{"formula": "YBeSi3", "sg": "I4mm", "xc": "r2SCAN meta-GGA", "net magnetic moment μ [μB per atom]": 0.0}
{"formula": "LiH2PO4", "sg": "Fdd2", "xc": "DFT (PBEsol)", "net magnetic moment μ [μB per atom]": 0.0}
{"formula": "La2TeI2", "sg": "R-3m", "xc": "r2SCAN+D4", "net magnetic moment μ [μB per atom]": 0.0}
{"formula": "NaRb₂Sb₂Y", "sg": "P4̄m2", "xc": "r2SCAN+rVV10", "net magnetic moment μ [μB per atom]": 0.0}
{"formula": "YIn(AsO4)2", "sg": "I-4m2", "xc": "HSE06 hybrid DFT", "net magnetic moment μ [μB per atom]": 0.0}
{"formula": "ClNZn₂", "sg": "I4̄2d", "xc": "r2SCAN meta-GGA", "net magnetic moment μ [μB per atom]": 0.0}
{"formula": "ordered Cs₀.₆Rb₀.₂K₀.₂I", "sg": "R3m", "xc": "r2SCAN+rVV10", "net magnetic moment μ [μB per atom]": 0.0}
{"formula": "As₄Bi₂Cs₃Rh₆", "sg": "I4/mmm", "xc": "r2SCAN meta-GGA", "net magnetic moment μ [μB per atom]": 0.0}
{"formula": "LiS₂Sb", "sg": "P2₁/m", "xc": "r2SCAN+rVV10", "net magnetic moment μ [μB per atom]": 0.0}
{"formula": "LiS₂Sc", "sg": "P3m1", "xc": "r2SCAN meta-GGA", "net magnetic moment μ [μB per atom]": 0.0}
{"formula": "pyrochlore Pb2Ta2O7", "sg": "Fd-3m", "xc": "HSE06 hybrid DFT", "net magnetic moment μ [μB per atom]": 0.0}
{"formula": "CaYSi4", "sg": "I-4m2", "xc": "r2SCAN meta-GGA", "net magnetic moment μ [μB per atom]": 0.0}
{"formula": "NbNi₃", "sg": "P6₃/mmc", "xc": "DFT (PBEsol)", "net magnetic moment μ [μB per atom]": 0.0}
{"formula": "Lu₂N₂Pt", "sg": "I4/mmm", "xc": "r2SCAN meta-GGA", "net magnetic moment μ [μB per atom]": 0.0}
{"formula": "GaO", "sg": "P63/mmc", "xc": "r2SCAN+rVV10", "net magnetic moment μ [μB per atom]": 0.0}
{"formula": "LaMg2Sb2", "sg": "P-3m1", "xc": "r2SCAN meta-GGA", "net magnetic moment μ [μB per atom]": 0.0}
{"formula": "BGeTa", "sg": "Cmcm", "xc": "r2SCAN meta-GGA", "net magnetic moment μ [μB per atom]": 0.0}
{"formula": "GeO₂", "sg": "R3", "xc": "r2SCAN+rVV10", "net magnetic moment μ [μB per atom]": 0.0}
{"formula": "GeSr₃Tl₂", "sg": "Cmcm", "xc": "DFT (PBE)", "net magnetic moment μ [μB per atom]": 0.0}
{"formula": "Hg2ICl", "sg": "I4mm", "xc": "r2SCAN+D4", "net magnetic moment μ [μB per atom]": 0.0}
{"formula": "InO₆RhSr₃", "sg": "R3̄c", "xc": "r2SCAN+rVV10", "net magnetic moment μ [μB per atom]": 0.0}
{"formula": "AgAuBr2", "sg": "Pccm", "xc": "vdW-DF-cx", "net magnetic moment μ [μB per atom]": 0.0}
{"formula": "SrCuGa", "sg": "P63/mmc", "xc": "r2SCAN meta-GGA", "net magnetic moment μ [μB per atom]": 0.0}
{"formula": "HfNi₂Sb", "sg": "P6₃/mmc", "xc": "r2SCAN meta-GGA", "net magnetic moment μ [μB per atom]": 0.0}